Simulation summary

[transition-state theory on r2SCAN+rVV10] amorphous SiO2 with 4.1 OH per nm², pentakis(dimethylamido)tantalum adsorbed on a full inhibitor layer of bis(dimethylamino)dimethylsilane (bound by SiMe2(NMe2)2 + H* → SiC4H12N* + C2H7N; 2.1 per nm²), less one molecule per cell,, 1.45 nm² cell, gas at 10 Pa (remark: not checked against measurements; one patch of a glass that a learned potential made; the reference layer relaxed to a lower form; the slab has a lower form; with estimated vibrations): log10 of the equilibrium fractional coverage by the intact molecule, ignoring reactions (250 °C) = -8.5
[HSE06-D3(BJ)//r2SCAN+rVV10] β-Si3N4(0001) with surface group densities of 6.0 nm⁻² (OH) and 6.0 nm⁻² (NH), tris(acetylacetonato)ruthenium adsorbed, 1.50 nm² surface unit cell (remark: not checked against measurements; a lower, reacted state exists; the slab has a lower form): molecular adsorption energy (negative if bound) = -1.03 eV
[scalar-relativistic r2SCAN] isolated neutral Ne–Y atom pair, lowest electronic state obtained, classical binary collision, repulsive part of the potential only, energy in the centre-of-mass frame (remark: not checked against measurements): momentum-transfer cross section (at 100 eV) = 3.12 Å², momentum-transfer cross section (at 300 eV) = 1.78 Å², momentum-transfer cross section (at 1000 eV) = 0.891 Å², momentum-transfer cross section (at 3000 eV) = 0.402 Å²
[r2SCAN+rVV10] glassy Al2O3, reaction Al-O + HF → Al-F + H-O of one molecule with one Al-O bond, local geometry of one bond selected for a low transition state: length 1.88 Å, Al–O–Al angles involving it 94° and 131°, 5 O nearest neighbours at the attacked Al, 3 Al at the leaving O (remark: not checked against measurements; a learned potential made the glass; other bonds change too; the search is unsure in glasses with a metal): energy of the molecule beside the bond before it reacts (relative to the free gas and the empty glass) = -0.62 eV
[r2SCAN+rVV10] freestanding ZrO2 membrane with (011) faces and 12 cation layers, derived from the polar oIII polymorph (Pca2_1), polarized along c, with OH⁻ and H⁺ bound to the positive and negative surfaces respectively, each at a coverage of 1 per 38 Å² (remark: not checked against measurements; sensitive to the arrangement of H; the k-mesh can miss a band edge): electron affinity (from the bulk band edge, polarization's positive face) = 2.91 eV, electron affinity (from the bulk band edge, polarization's negative face) = 1.66 eV
[DFT-r2SCAN] RuAl in Pm-3m, under a constant hydrostatic tension of 2 GPa, in tension along [100], other stresses relaxed, stress and strain counted from the hydrostatic state: volume change (at 1% tensile strain) = 0.4 %, volume change (at 2.5% tensile strain) = 0.9 %, volume change (at 5% tensile strain) = 1.9 %, volume change (at 7.5% tensile strain) = 3.0 %, volume change (at 10% tensile strain) = 4.0 %, volume change (at 12.5% tensile strain) = 5.1 %
[r2SCAN+rVV10] rearranged configuration of the OH-covered amorphous InGaZnO4 surface after exchange of 5.2 OH groups per nm² for Br, reaction OH(surface) + 1/2 Br2(g) → Br(surface) + 1/2 O2(g) + 1/2 H2(g), surface unit cell of 1.16 nm² (remark: not checked against measurements; a rebuilt layer, which a real surface needn't reach; one patch of a glass that a learned potential made): mean reaction energy (from zero up to this coverage) = 1.30 eV
[HSE06 on r2SCAN geometries] non-crystalline Ga2O3, Ga atom (neighbours O at 1.81, 1.85, 1.85 and 1.87 Å; nearest metal Ga at 2.90 Å; 4.75 Å from the defect) at an O vacancy holding one H (charge 0; as H on metal; the missing O was bonded to 3 Ga; nearest metals Ga at 1.7 Å, Ga at 1.8 Å, Ga at 2.1 Å, Ga at 3.4 Å and Ga at 3.4 Å) (remark: a learned potential made the glass; this form is never the stable one in HSE06): net s spin on the atom (in its PAW sphere) = 0.002 electrons, net p spin on the atom (in its PAW sphere) = 0.003 electrons, net d spin on the atom (in its PAW sphere) = 0.000 electrons
[PBE0-D3(BJ)//ωB97X-D3(BJ)] gas-phase dissociative ionization e⁻ + AuCl(CNMe) → Au(CNMe) + Cl⁺ + 2 e⁻, CNMe: methyl isocyanide (remark: not checked against measurements): thermochemical threshold energy at 0 K = 17.77 eV
[unimolecular rate theory on ωB97M(2)//PBE0-D3(BJ)] gaseous Si(CH3)3(OC(CH3)(CHC(CH3)(O))), 10 Pa in 100 Pa of N2 (remark: the same calculation in ωB97M-V missed its lab check on main-group rates; faster routes may be missing): log10 of an upper bound on the total one-step unimolecular decomposition rate in s⁻¹ (100 °C) = -29.2, log10 of an upper bound on the total one-step unimolecular decomposition rate in s⁻¹ (200 °C) = -19.9, log10 of an upper bound on the total one-step unimolecular decomposition rate in s⁻¹ (300 °C) = -13.2, log10 of an upper bound on the total one-step unimolecular decomposition rate in s⁻¹ (400 °C) = -8.4, temperature at which an upper bound on the total one-step unimolecular decomposition rate reaches 0.01 s⁻¹ = 605 °C
[r2SCAN+rVV10] clean Mo(110), reaction [C4H9S]* + Mo(C6H6)2 → [C4H9S]Mo(C6H6)* + C6H6 at a full inhibitor layer of butanethiol (bound by BuSH → C4H9S* + ½ H2; 5.9 per nm²), less one molecule per cell,, 1.54 nm² surface unit cell (remark: not checked against measurements; from a constrained structure, not a true saddle; its electronic state is in doubt): activation barrier (from the adsorbed state) = 5.41 eV
[RPBE//rev-vdW-DF2] HMe-amd adsorbed on Al/Ni-terminated NiAl(110), HMe-amd: N,N'-dimethylacetamidine (remark: the same calculation in rev-vdW-DF2 missed its lab check): adsorption energy (negative if bound) = 0.29 eV, formation energy (against CH4(g), NH3(g) and H2(g)) = 5.62 eV